transition-state theory on optB88-vdW//r²SCAN+rVV10 predicts that the reaction N-H* + Ru(EtCp)2 → N-Ru(EtCp)* + EtCpH (Ru(EtCp)2 = bis(ethylcyclopentadienyl)ruthenium) at a full inhibitor layer of 2,2,6,6-tetramethyl-3,5-heptanedione (enol) (bound by Hthd + NH2* → C11H19O2* + NH3; 1.7 per nm²) on amorphous Si3N4 surface with 4.3 NH2 nm⁻² and 4.3 NH nm⁻² (1.16 nm² cell, gas at 10 Pa) (remark: not checked against measurements; from a constrained structure, not a true saddle; its edge-sharing tetrahedra may be unusually reactive; one patch of a glass that a learned potential made; the slab has a lower form; with estimated vibrations) has an Arrhenius activation energy at 250 °C, relative to the adsorbed state of 8.23 eV, a log10 of the rate constant from the adsorbed state in s⁻¹ at 250 °C of -66.3 and a log10 γ (γ = reaction probability per collision) at 250 °C of -75.3. transition-state theory on optB88-vdW//r²SCAN+rVV10 predicts that the reaction O-H* + Hf(OiPr)4 → O-Hf(OiPr)3* + iPrOH (Hf(OiPr)4 = tetraisopropoxohafnium) at a full inhibitor layer of bis(dimethylamino)dimethylsilane (bound by SiMe2(NMe2)2 + H* → SiC4H12N* + C2H7N; 2.1 per nm²), less one molecule per cell, on amorphous SiO2 with 4.1 OH per 100 Å² of surface (1.45 nm² cell, gas at 10 Pa) (remark: not checked against measurements; an unconfirmed saddle; crowded by its periodic images; one patch of a glass that a learned potential made; the reference layer relaxed to a lower form; the slab has a lower form; with estimated vibrations) has an Arrhenius activation energy at 250 °C, relative to the adsorbed state of 0.17 eV and a log10 of the rate constant from the adsorbed state in s⁻¹ at 250 °C of 9.9. transition-state theory on rev-vdW-DF2//r²SCAN+rVV10 gives the reaction [C4H10O3Si]H* + HfCl4 → [C4H10O3Si]HfCl3* + HCl at a full inhibitor layer of butyltrihydroxysilane (bound by Si(nBu)(OH)3 → SiC4H11O3* + ½ H2; 5.4 per nm²), less one molecule per cell, on bare W(110) (1.48 nm² cell, gas at 10 Pa) (remark: not checked against measurements; from a constrained structure, not a true saddle; the reference layer relaxed to a lower form; with estimated vibrations) an Arrhenius activation energy at 250 °C, relative to the adsorbed state of 0.62 eV, a log10 of the rate constant from the adsorbed state in s⁻¹ at 250 °C of 5.3 and a log10 γ (γ = reaction probability per collision) at 250 °C of -9.2. transition-state theory on r²SCAN+rVV10 gives the reaction NH3 → NH2* + H* on clean Ru(0001) surface (1.01 nm² cell, gas at 10 Pa) (remark: this method missed its lab check on sticking probabilities) an Arrhenius activation energy at 250 °C, relative to the adsorbed state of 1.07 eV, a log10 of the frequency factor for reaction of the adsorbed molecule in s⁻¹ at 250 °C of 12.2, a log10 of the rate constant from the adsorbed state in s⁻¹ at 250 °C of 1.9, a log10 of the reverse rate constant in s⁻¹ at 250 °C of -0.3 and a log10 γ (γ = reaction probability per collision) at 250 °C of -2.3. transition-state theory on rev-vdW-DF2//r²SCAN+rVV10 predicts that the reaction [C4H10N]* + MoCl5 → Cl* + [C4H10N]MoCl4 at a full inhibitor layer of butylamine (bound by BuNH2 → C4H10N* + ½ H2; 5.9 per nm²) on bare Mo(110) (1.54 nm² cell, gas at 10 Pa) (remark: not checked against measurements; each molecule is taken to wait as the bound ion; from a constrained structure, not a true saddle; the adsorbed precursor is ionized, so this holds only at about one per cell; the top may be a constrained point on the way into the layer; with estimated vibrations) has an Arrhenius activation energy at 400 °C, relative to the adsorbed state of 2.64 eV and a log10 of the rate constant from the adsorbed state in s⁻¹ at 400 °C of -7.4. transition-state theory on r²SCAN+rVV10 predicts that the reaction O-H* + MoOF4 → O-MoOF3* + HF at a full inhibitor layer of (dimethylamino)trimethylsilane (bound by SiMe3(NMe2) + H* → SiC3H9* + C2H7N; 2.7 per nm²) on amorphous Al2O3 with 7.2 OH per nm² (1.11 nm² cell, gas at 10 Pa) (remark: not checked against measurements; one patch of a glass that a learned potential made; the slab has a lower form; with estimated vibrations) has an Arrhenius activation energy at 400 °C, relative to the adsorbed state of 1.11 eV, a log10 of the frequency factor for reaction of the adsorbed molecule in s⁻¹ at 400 °C of 13.2, a log10 of the rate constant from the adsorbed state in s⁻¹ at 400 °C of 5.0, a log10 of the reverse rate constant in s⁻¹ at 400 °C of 9.4, an Arrhenius activation energy for desorption of the gaseous product at 400 °C of 0.24 eV and a log10 of the pre-exponential of the product desorption step in s⁻¹ at 400 °C of 14.2. transition-state theory on r²SCAN+rVV10 gives the reaction [C5H7O2]* + Hf(NMe2)4 → NMe2* + [C5H7O2]Hf(NMe2)3* (Hf(NMe2)4 = tetrakis(dimethylamido)hafnium) at a full inhibitor layer of acetylacetone (enol) (bound by Hacac → C5H7O2* + ½ H2; 2.7 per nm²), less one molecule per cell, on bare Cu(111) (1.48 nm² cell, gas at 10 Pa) (remark: not checked against measurements; from a constrained structure, not a true saddle; with estimated vibrations) an Arrhenius activation energy at 250 °C, relative to the adsorbed state of 0.08 eV, a log10 of the frequency factor for reaction of the adsorbed molecule in s⁻¹ at 250 °C of 13.1, a log10 of the rate constant from the adsorbed state in s⁻¹ at 250 °C of 12.4 and a log10 of the forward rate per site in s⁻¹ at 250 °C, ignoring the reverse reaction of 4.1. transition-state theory on optB88-vdW//r²SCAN+rVV10 gives the reaction O-H* + HfI4 → O-HfI3* + HI at a full inhibitor layer of trimethoxy(propyl)silane (bound by Si(nPr)(OMe)3 + H* → SiC5H13O2* + CH4O; 2.5 per nm²) on amorphous HfO2 with 6.7 OH per 100 Å² of surface (1.19 nm² cell, gas at 10 Pa) (remark: not checked against measurements; an unconfirmed saddle; one patch of a glass that a learned potential made; with estimated vibrations) an Arrhenius activation energy at 250 °C, relative to the adsorbed state of 1.06 eV, a log10 of the rate constant from the adsorbed state in s⁻¹ at 250 °C of 1.9, a log10 of the reverse rate constant in s⁻¹ at 250 °C of 1.0 and a log10 γ (γ = reaction probability per collision) at 250 °C of -9.8. transition-state theory on HSE06-D3(BJ)//r²SCAN+rVV10 predicts that the reaction O-H* + MoCl5 → O-MoCl4* + HCl at a full inhibitor layer of acetic acid (bound by AcOH + OH* → C2H3O2* + H2O; 3.9 per nm²), less one molecule per cell, on amorphous Ta2O5 with 4.7 OH per 100 Å² of surface (1.27 nm² cell, gas at 10 Pa) (remark: not checked against measurements; one patch of a glass that a learned potential made; the slab has a lower form; with estimated vibrations) has an Arrhenius activation energy at 400 °C, relative to the adsorbed state of 0.95 eV, a log10 of the rate constant from the adsorbed state in s⁻¹ at 400 °C of 6.1, a log10 of the reverse rate constant in s⁻¹ at 400 °C of 5.4 and a log10 γ (γ = reaction probability per collision) at 400 °C of 0.0. transition-state theory on r²SCAN+rVV10 predicts that the reaction [C2H5O]* + Ru(PhEt)(Et-chd) → [C2H5O]Ru(PhEt)* + Et-chd (Ru(PhEt)(Et-chd) = (1-ethyl-1,4-cyclohexadiene)(ethylbenzene)ruthenium) at a full inhibitor layer of ethanol (bound by EtOH → C2H5O* + ½ H2; 6.7 per nm²), less one molecule per cell, on pristine TiN(100) (1.78 nm² cell, gas at 10 Pa) (remark: not checked against measurements; from a constrained structure, not a true saddle; its electronic state is in doubt; with estimated vibrations) has an Arrhenius activation energy at 250 °C, relative to the adsorbed state of 4.09 eV, a log10 of the frequency factor for reaction of the adsorbed molecule in s⁻¹ at 250 °C of 13.9 and a log10 of the rate constant from the adsorbed state in s⁻¹ at 250 °C of -25.5.